| Crystal | Symmetry | System | Functional | Remark | Result |
|---|---|---|---|---|---|
| MnS | R-3m | neutral H interstitial, 28-atom cell | TPSS | - | net magnetic moment of the simulation cell (spin only) 1 μ_B; maximum site-projected spin moment 4.148 μ_B |
| HfTaS2Te2 | P2/m, monoclinic | freestanding sheet, thickness of 2 layers | rev-vdW-DF2 | - | mean density of states in a window of roughly ±0.2 eV centred on EF 0.521 states/eV per atom |
| β-Y2Si2O7 | C2/m | (110) surface, 16.1 Å film | MACE-MPA-0 (machine-learned potential) | - | surface formation energy 1.01 J/m2 |
| YInSi2O7 | C2, monoclinic | - | DFT-PBE | - | mean atomic volume 12.8 Å³ per atom |
| Ti4TeS3 | P-6m2, hexagonal | C_{i}⁰, supercell of 32 atoms | DFT-PBE | - | greatest distance moved by any host atom 0.800 Å |
| Hg2TiSe4 | C2, monoclinic | - | DFT (LDA) | - | mean atomic volume 25.6 Å³ per atom |
| indium arsenide | - | (110)-cut slab, ≈9-Å-thick layer | DFT-PBEsol | - | E_vac − E_CBM 4.08 eV |
| CoPtNi | P2/m, monoclinic | (001) surface plane, 19.2 Å thick film | vdW-DF-cx | - | net magnetic moment μ 0.97 μ_B/atom |
| Ba4Se3S | Pm-3m, cubic | - | DFT-PBE | - | B0 37 GPa |
| Ga4Lu3InO12 | R3, rhombohedral | - | DFT (r2SCAN) | - | CBM effective mass 0.31 m_0 |
| SiSSe | - | freestanding sheet | DFT (LDA) | doubtful | IP 5.99 eV |
| S | P3121 | Sb substituting for S, 1 in 27 | PBEsol+D3 | doubtful: it includes the strain energy of another functional's geometry | ΔE_sub 0.83 eV |